{"formula": "2H-CuAlO2", "sg": "P63/mmc", "xc": "LAK", "calculated widest gap near the Fermi level [eV]": 2.244, "calculated gap between filled and empty levels [eV]": 2.244}
{"formula": "CoRh₃Sb₈", "sg": "P1", "xc": "r²SCAN", "formation energy [eV/atom]": -0.4}
{"formula": "Zr₆Ti₁₂O", "sg": "R3̄m", "case": "neutral point defect V(Ti) (13-fold site), 38-atom cell, from the pure elements", "xc": "HSE", "remark": "doubtful: it includes the strain energy of another functional's geometry", "formation energy [eV]": 2.4}
{"formula": "La₃AuGa₃Ge₂ (101̄0)", "sg": "P6̄2m", "case": "18.9 Å film", "xc": "HSE", "calculated band gap [eV]": 0.0}
{"formula": "Ca₂In₂Bi₃", "sg": "C2/m", "xc": "HSE", "calculated band gap [eV]": 0.0}
{"formula": "TiV₂C₂ (010)", "sg": "Immm", "case": "4.0 Å film", "xc": "PBEsol+DMFT", "largest lasting moment of a d shell in the paramagnet [μB]": 0.285, "largest instantaneous moment of a d shell [μB]": 1.811, "mass enhancement of the quasiparticles": 1.276}
{"formula": "ZrTiTaGe2", "sg": "Cmmm", "xc": "optB88-vdW", "density of states within about 0.4 eV of the Fermi level [states/eV per atom]": 0.550, "energy of mixing from Ti2TaGe2 and Zr2TaGe2 in the P4/mbm structure [meV/atom]": 18.33}
{"formula": "SrY4Rh5", "sg": "P4/mmm", "xc": "MACE-MPA-0 (machine-learned potential)", "shear modulus (Hill average) [GPa]": 35.07, "Young's modulus (Hill average) [GPa]": 93.28, "elastic constant C11 [GPa]": 141.8, "elastic constant C12 [GPa]": 67.51, "elastic constant C13 [GPa]": 64.71, "elastic constant C33 [GPa]": 144.5}
{"formula": "Pt₅NiCu₄", "sg": "P4/mmm", "xc": "EAM (force field)", "lowest optical phonon at the zone centre (negative if imaginary) [cm⁻¹]": 39.52}
{"formula": "Ca₆ZnAl (100)", "sg": "I4/mmm", "case": "13.2 Å film", "xc": "r²SCAN", "work function [eV]": 3.0}
{"formula": "CeRuSn (010)", "sg": "C2/m", "case": "9.5 Å film", "xc": "GGA-PBEsol", "work function [eV]": 3.8}
{"formula": "PtS₂", "sg": "R3̄m", "case": "2D sheet, 3 layers", "xc": "r2SCAN+D3(BJ)", "electron affinity [eV]": 4.8}
{"formula": "In₂GaAs₃", "sg": "P2₁", "case": "neutral point defect Ga(In) (site 2 of 2), 24-atom cell", "xc": "mBEEF", "calculated gap between filled and empty levels [eV]": 0.104}
{"formula": "VPd₂Zn", "sg": "P4/mmm", "xc": "MS-B86bl", "remark": "doubtful: it includes the strain energy of another functional's geometry", "formation energy [eV/atom]": -0.4}
{"formula": "TiNi₂Si₆", "sg": "P3̄m1", "case": "neutral point defect V(Si) (next to 1 Ni, 3 Si and 3 Ti), 36-atom cell", "xc": "OFR2", "density of states within about 0.4 eV of the Fermi level [states/eV per atom]": 0.330}
{"formula": "Cr₂Ag₂SbS₆ (010)", "sg": "C2/m", "case": "10.7 Å film", "xc": "GGA-PBEsol", "surface energy [J/m2]": 0.5}
{"formula": "ordered CdS₀.₆Se₀.₄", "sg": "Cm", "xc": "Stillinger-Weber (force field)", "volume [Å³/atom]": 26}
{"formula": "Ir8In", "sg": "I4/mmm", "case": "(110) surface, 11.6 Å film", "xc": "r²SCAN", "work function [eV]": 5.5}
{"formula": "Sr₂FeO₃Br", "sg": "P4/nmm", "case": "2D sheet, 1 layer", "xc": "r2SCAN+D3(BJ)", "calculated band gap [eV]": 0.0}
{"formula": "Ag₄ZnIn₂ (001)", "sg": "C2/m", "case": "14.6 Å film", "xc": "GGA-PBEsol", "surface energy [J/m2]": 0.7}
{"formula": "Ca₆MgGa", "sg": "C2/m", "case": "point defect Al(Ga), 1 in 4", "xc": "GGA-PBEsol", "density of states within about 0.4 eV of the Fermi level [states/eV per atom]": 0.894}
{"formula": "Ga₃NPAs (100)", "sg": "Imm2", "case": "3.7 Å film", "xc": "HSE", "surface energy [J/m2]": 0.5}
{"formula": "Cu6Hf2ZrAs6", "sg": "P-31m", "xc": "GGA-PBEsol", "density of states within about 0.4 eV of the Fermi level [states/eV per atom]": 0.206, "energy of mixing from Cu2HfAs2 and Cu2ZrAs2 in the P-3m1 structure [meV/atom]": 0.249}
{"formula": "Ce2TeSeF2", "sg": "P4mm", "xc": "MS-B86bl", "magnetic moment [μB/atom]": 0.3}
{"formula": "ZrTi3N4", "sg": "I4/mmm", "case": "(100) surface, 10.8 Å film", "xc": "r2SCAN+rVV10", "density of states within about 0.2 eV of the Fermi level [states/eV per atom]": 0.408}
{"formula": "Ba4Ni", "sg": "Fdd2", "case": "neutral H interstitial, 30-atom cell, Ni-rich", "xc": "vdW-DF2", "remark": "doubtful: it includes the strain energy of another functional's geometry", "formation energy [eV]": -0.7}
{"formula": "Zr₅CSb₃", "sg": "P6₃/mcm", "case": "point defect Na(Zr) (17-fold site), 1 in 20", "xc": "mBEEF", "remark": "doubtful: it includes the strain energy of another functional's geometry", "substitution energy [eV]": 1.9}
{"formula": "SrNi₂Ge (112̄0)", "sg": "R3̄m", "case": "8.2 Å film", "xc": "r²SCAN", "work function [eV]": 3.4}
{"formula": "Ag₂Cu₅ (101)", "sg": "I4/mmm", "case": "8.2 Å film", "xc": "GGA-PBEsol", "surface energy [J/m2]": 1.6}
{"formula": "LiBiF₄ (001)", "sg": "I4₁/a", "case": "5.6 Å film", "xc": "HSE", "surface energy [J/m2]": 0.5}
{"formula": "Mn₂FeGe₃", "sg": "Cmmm", "case": "neutral point defect Ge(Fe), 36-atom cell, from the pure elements", "xc": "r2SCAN+rVV10", "formation energy [eV]": 2.3}
{"formula": "NpOI", "sg": "P4/nmm", "case": "sheet, 2 layers", "xc": "LDA+U", "remark": "doubtful", "work function [eV]": 4.4}